DFT results

Formula & Case & Method & Remark & Result \\
\hline
OH-terminated α-cristobalite SiO$_{2}$(101) with 4.9 single Si-OH groups per nm² & band of the twist of CH2 bonded to C and Si (mixed with the rock of CH3 bonded to C; the higher in wavenumber of 2 such; one mode per cell) at the reacting site after the step O-H* + Si(nPr)Cl3 → O-Si(nPr)Cl2* + HCl, 1.6 nm² cell & DFT (PBEsol) & not checked against measurements; the product may have lower forms; rough, from few k-points & sum of the two in-plane components of the infrared intensity per cell 0.9 km/mol \\
H-terminated Si(111) (one H per surface Si atom) & band of the Si-Si stretch of Si bonded to three C and Si (mixed with the motion of the slab's own bonds; one mode per cell) at the reacting site after the step Si-H* + SiMe3(NMe2) → Si-SiMe3* + HNMe2, 1.2 nm² cell & r2SCAN+rVV10 & not checked against measurements; this method's intensities are noisy on Si and Ge, and weak ones by twofold or more; the product may have lower forms; less sure, as it couples to atoms that were held & IR intensity per cell with the field normal to the surface 0.4 km/mol \\
(OH + H)/Ge(100)-(2×1) with one pair on every dimer and all pairs oriented alike along the row & band of the torsion of OH bonded to Ge (one mode per cell) at the reacting site after the step O-H* + HfCl4 → O-HfCl3* + HCl, 1.3 nm² cell & r2SCAN+rVV10 & not checked against measurements; this method's intensities are noisy on Si and Ge, and weak ones by twofold or more; the product may have lower forms & IR intensity per cell with the field normal to the surface 0.1 km/mol \\
β-Si$_{3}$N$_{4}$(0001) functionalized with NH$_{2}$ at 6.0/nm² and NH at 6.0/nm² & band of the antisymmetric N-H stretch of NH2 bonded to Si (one mode per cell) at the reacting site after the step Mo(CO)6 → Mo(CO)5* + CO, 1.5 nm² cell & rev-vdW-DF2 & not checked against measurements; the product may have lower forms & IR intensity per cell with the field normal to the surface 0.5 km/mol \\